MACE-MPA-0 (machine-learned potential) predicts that double perovskite Ba₂CdWO₆ has a compression modulus of 110 GPa.
BLYP gives MgHg3S4 in P-43m a compression modulus of 43 GPa.
GGA-PBEsol predicts that Cs₂TlRhCl₆ in Fm3̄m, no. 225 has a compression modulus of 25 GPa.
GGA-PBEsol predicts that TiCr₂AlC₂ in P6₃/mmc, no. 194 has a compression modulus of 185 GPa.
PET-MAD-S 1.6 (machine-learned potential) gives Ca₄ZnCd in P4/nmm, no. 129 a compression modulus of 25 GPa.
GGA-PBEsol gives WIr₂Co in Ama2, no. 40 a compression modulus of 353 GPa.
HSE predicts that WFeIr₂ in P4/mmm, no. 123 has a compression modulus of 364 GPa.
HSE predicts that Pd₃Cu₃Ga₂ in Pmmm, no. 47 has a compression modulus of 148 GPa.
GGA-PBEsol gives MoIrCu₂Al₂ in Fmm2, no. 42 a compression modulus of 192 GPa.
GGA-PBEsol gives V₅AlC₂ in Immm, no. 71 a compression modulus of 225 GPa.
PET-OMAD-S (machine-learned potential) gives AuCuBr6 in P-3 a compression modulus of 21 GPa.
MACE-MPA-0+D3(BJ) (machine-learned potential) gives AsAl₂CNO in R3̄m, no. 166 a compression modulus of 172 GPa.
SevenNet-0 (machine-learned potential) gives Fe6GaGe in P4/mmm a compression modulus of 178 GPa.
MACE-MPA-0 (machine-learned potential) gives Pt₂NiCu₂Al₅ in Cm, no. 8 a compression modulus of 135 GPa.
GAM predicts that Zn₄GeSb₃ in Pm3̄m, no. 221 has a compression modulus of 35 GPa.
r²SCAN predicts that Ru₂Co₂Ag in I4mm, no. 107 (remark: doubtful: the run may have ended in a false, metastable or unconverged electronic or spin state) has a compression modulus of 92 GPa.
HSE gives SrPbHgO₂Cl₂ in Cm, no. 8 a compression modulus of 38 GPa.
Experiment gives CdTe (F-43m) a bulk modulus of 42.5 GPa (zincblende, ultrasonic). Stillinger-Weber (force field) predicts that CdTe has a compression modulus of 43 GPa.
PET-MAD-S 1.6 (machine-learned potential) gives Nb₂TaSiGe₅ in C2, no. 5 a compression modulus of 145 GPa.
MACE-MPA-0 (machine-learned potential) gives Ni₃Tl₂SeS in R3m, no. 160 (lattice parameters set to Pd₃Tl₂SeS values) a compression modulus of 16 GPa.
r²SCAN predicts that PtAl in R3̄m, no. 166 (lattice parameters set to PtCu values) has a compression modulus of 280 GPa.
MACE-MPA-0 (machine-learned potential) gives Nb₆FeSb₂ in P6̄2m, no. 189 a compression modulus of 182 GPa.
PET-OMat-S (machine-learned potential) predicts that Sc₅NiAg₄ in P4/mmm, no. 123 has a compression modulus of 84 GPa.
r²SCAN gives ZnIn2 in Fm-3m a compression modulus of 50 GPa.
SevenNet-0 (machine-learned potential) predicts that MgYCu₂ in P6₃/mmc, no. 194 has a compression modulus of 75 GPa.
GGA-PBEsol predicts that V2W4C3N3 in P3m1 has a compression modulus of 375 GPa.
r²SCAN predicts that La₃Sn₄Ge₂ in C2/m, no. 12 has a compression modulus of 59 GPa.
r²SCAN+D3(BJ) gives In₂GaAlSb₄ in P3m1, no. 156 a compression modulus of 50 GPa.
HSE06+D3(BJ) predicts that Nb₂Se in P4/nmm, no. 129 has a compression modulus of 131 GPa.
GGA-PBEsol predicts that RuInF₆ in R3̄m, no. 166 (remark: not the ground state) has a compression modulus of 14 GPa.
r²SCAN gives Nb₃InN in Cmcm, no. 63 a compression modulus of 173 GPa.
MACE-MPA-0 (machine-learned potential) predicts that Co3AlS4 in I-42m has a compression modulus of 68 GPa.